NH<sub>2</sub>/NH-terminated amorphous Si<sub>3</sub>N<sub>4</sub> (4.3 NH<sub>2</sub>/nm², 4.3 NH/nm²), reaction N-H* + SiH3(NiPr2) → N-SiH2(NiPr2)* + H2 (SiH3(NiPr2) = (diisopropylamino)silane), 10 Pa gas pressure, 1.16 nm² cell | transition-state theory on r2SCAN+rVV10 (remark: this method missed its lab check on sticking probabilities; a lower path may exist; its edge-sharing tetrahedra may be unusually reactive; one patch of a glass that a learned potential made; the slab has a lower form; with estimated vibrations) | common logarithm of the net per-site reaction rate in s⁻¹ at 150 °C, competition from other reactions ignored -10.3 | common logarithm of the net per-site reaction rate in s⁻¹ at 250 °C, competition from other reactions ignored -9.0 | common logarithm of the net per-site reaction rate in s⁻¹ at 350 °C, competition from other reactions ignored -8.0 | common logarithm of the net per-site reaction rate in s⁻¹ at 450 °C, competition from other reactions ignored -7.3